First-principles data

Compound & System & Theory & Remark & Result \\
\hline
amorphous In-Ga-Zn oxide (In:Ga:Zn = 1:1:2) & In atom (neighbours O at 2.12, 2.16, 2.17, 2.21, 2.24 and 2.26 Å; nearest metal Zn at 2.94 Å; 4.4 Å from the defect) at an O vacancy (charge +1; the missing O was bonded to 2 In, 1 Ga and 1 Zn; nearest metals Ga at 1.9 Å, In at 2.1 Å, Zn at 2.5 Å, In at 2.7 Å and Ga at 3.0 Å) & HSE06 on r2SCAN geometries & a learned potential made the glass; this form is never the stable one in HSE06 & l = 0 component of the spin population in the atom's PAW augmentation sphere 0.002 electrons; atomic p spin population (PAW sphere) 0.000 electrons; d-projected spin population within the atomic PAW sphere 0.000 electrons \\
glassy InGaZnO$_4$ & Ga atom (neighbours O at 1.90, 1.91 and 2.01 Å; nearest metal Ga at 2.71 Å; 3.34 Å from the defect) with the most spin in its sphere at an O vacancy (charge +1; the missing O was bonded to 2 Ga and 1 Zn; nearest metals Ga at 1.1 Å, Zn at 2.1 Å, Ga at 2.8 Å, Ga at 3.0 Å and Ga at 3.2 Å) & LAK on r2SCAN geometries & a learned potential made the glass; this form is never the stable one in HSE06 & l = 0 component of the spin population in the atom's PAW augmentation sphere 0.234 electrons; atomic p spin population (PAW sphere) 0.128 electrons; d-projected spin population within the atomic PAW sphere -0.008 electrons \\
amorphous gallium-zinc oxide (1:1 Ga:Zn) & Ga atom (neighbours O at 1.84, 1.84, 1.86 and 1.89 Å; nearest metal Ga at 3.04 Å; 4.73 Å from the defect) at an O vacancy (charge +1; the missing O was bonded to 2 Ga and 1 Zn; nearest metals Ga at 1.9 Å, Ga at 1.9 Å, Ga at 3.5 Å, Ga at 3.6 Å and Zn at 3.6 Å) & LAK on r2SCAN geometries & a learned potential made the glass; the structure isn't a minimum in HSE06; this form is never the stable one in HSE06 & l = 0 component of the spin population in the atom's PAW augmentation sphere 0.003 electrons; atomic p spin population (PAW sphere) 0.004 electrons; d-projected spin population within the atomic PAW sphere 0.002 electrons \\
amorphous gallium-zinc oxide (2:1 Ga:Zn) & Zn atom (neighbours O at 1.93, 1.97 and 1.99 Å; nearest metal Ga at 2.96 Å; 1.99 Å from the defect) at an O vacancy (charge +1; the missing O was bonded to 2 Ga and 1 Zn; nearest metals Ga at 1.9 Å, Zn at 2.0 Å, Ga at 2.2 Å, Ga at 3.2 Å and Ga at 3.5 Å) & LAK on r2SCAN geometries & a learned potential made the glass; this form is never the stable one in HSE06 & l = 0 component of the spin population in the atom's PAW augmentation sphere 0.007 electrons; atomic p spin population (PAW sphere) 0.016 electrons; d-projected spin population within the atomic PAW sphere 0.014 electrons \\
amorphous oxide with a metal composition of In:Ga:Zn = 1:3:2 & O atom (neighbours Ga at 1.89 Å (which has 5 O), Ga at 1.92 Å (3 O), Zn at 1.96 Å (4 O), Zn at 2.25 Å (5 O); 3.26 Å from the defect) at an O vacancy holding one H (charge 0; as H on metal; the missing O was bonded to 2 Ga and 1 Zn; nearest metals Ga at 1.7 Å, Ga at 1.8 Å, Zn at 2.0 Å, Ga at 3.5 Å and Zn at 3.6 Å) & LAK on r2SCAN geometries & a learned potential made the glass; this form is never the stable one in HSE06 & l = 0 component of the spin population in the atom's PAW augmentation sphere 0.004 electrons; atomic p spin population (PAW sphere) 0.048 electrons \\
amorphous oxide with a metal composition of In:Ga:Zn = 3:1:1 & In atom (neighbours O at 2.09, 2.09, 2.10, 2.16 and 2.21 Å; nearest metal Zn at 3.09 Å; 4.26 Å from the defect) at an O vacancy holding one H (charge 0; as H on metal; the missing O was bonded to 2 In, 1 Ga and 1 Zn; nearest metals In at 2.0 Å, In at 2.1 Å, In at 2.5 Å, Zn at 2.6 Å and Ga at 3.2 Å) & r²SCAN & a learned potential made the glass; this form is never the stable one in HSE06 & l = 0 component of the spin population in the atom's PAW augmentation sphere 0.001 electrons; atomic p spin population (PAW sphere) 0.001 electrons; d-projected spin population within the atomic PAW sphere 0.001 electrons \\
amorphous gallium-zinc oxide (1:2 Ga:Zn) & O atom (neighbours Ga at 1.85 Å (which has 4 O), Ga at 1.89 Å (5 O), Zn at 1.97 Å (4 O); H at 2.25 Å; 2.25 Å from the defect) at interstitial H (charge 0; as H on metal; nearest metals Zn at 1.8 Å, Zn at 2.3 Å, Zn at 2.4 Å, Ga at 2.7 Å and Ga at 2.8 Å) & LAK on r2SCAN geometries & a learned potential made the glass; the structure isn't a minimum in HSE06; this form is never the stable one in HSE06 & l = 0 component of the spin population in the atom's PAW augmentation sphere 0.004 electrons; atomic p spin population (PAW sphere) 0.079 electrons \\
amorphous gallium-zinc oxide (1:5 Ga:Zn) & O atom (neighbours Ga at 1.85 Å (which has 3 O), Zn at 2.01 Å (4 O), Zn at 2.06 Å (4 O), Zn at 2.08 Å (4 O); 2.84 Å from the defect) at an O vacancy (charge +1; the missing O was bonded to 2 Ga and 1 Zn; nearest metals Ga at 1.6 Å, Ga at 1.9 Å, Zn at 2.2 Å, Zn at 3.0 Å and Zn at 3.4 Å) & r²SCAN & a learned potential made the glass; the structure isn't a minimum in HSE06; this form is never the stable one in HSE06 & l = 0 component of the spin population in the atom's PAW augmentation sphere 0.003 electrons; atomic p spin population (PAW sphere) 0.048 electrons \\
amorphous In-Ga-Zn oxide (In:Ga:Zn = 2:1:1) & Zn atom (neighbours O at 1.87, 1.93, 1.96 and 1.99 Å; nearest metal In at 3.05 Å; 3.72 Å from the defect) at interstitial H (charge 0; as H on metal; nearest metals Zn at 1.7 Å, In at 2.1 Å, Zn at 2.6 Å, In at 2.8 Å and In at 3.0 Å) & HSE06 on r2SCAN geometries & a learned potential made the glass; the structure isn't a minimum in HSE06; this form is never the stable one in HSE06 & l = 0 component of the spin population in the atom's PAW augmentation sphere -0.001 electrons; atomic p spin population (PAW sphere) 0.000 electrons; d-projected spin population within the atomic PAW sphere 0.006 electrons \\
amorphous In-Ga-Zn oxide (In:Ga:Zn = 1:2:1) & O atom (neighbours Ga at 1.94 Å (which has 5 O), Ga at 1.97 Å (4 O), Zn at 2.09 Å (3 O), In at 2.20 Å (5 O); 2.48 Å from the defect) at an O vacancy (charge +1; the missing O was bonded to 1 Ga and 3 Zn; nearest metals Zn at 1.8 Å, Zn at 1.8 Å, Zn at 2.1 Å, Ga at 2.7 Å and In at 3.5 Å) & HSE06 on r2SCAN geometries & a learned potential made the glass; it may ionize in a larger cell; this form is never the stable one in HSE06 & l = 0 component of the spin population in the atom's PAW augmentation sphere 0.005 electrons; atomic p spin population (PAW sphere) 0.025 electrons \\
amorphous oxide with a metal composition of In:Ga:Zn = 2:3:1 & Ga atom (neighbours O at 1.82, 1.84 and 1.84 Å; nearest metal Ga at 3.16 Å; 1.8 Å from the defect) with the most spin in its sphere at an O vacancy (charge +1; the missing O was bonded to 1 In and 2 Ga; nearest metals Ga at 1.8 Å, In at 2.1 Å, Ga at 2.6 Å, Ga at 3.4 Å and Ga at 3.7 Å) & HSE06 on r2SCAN geometries & a learned potential made the glass; this form is never the stable one in HSE06 & l = 0 component of the spin population in the atom's PAW augmentation sphere 0.049 electrons; atomic p spin population (PAW sphere) 0.069 electrons; d-projected spin population within the atomic PAW sphere 0.012 electrons \\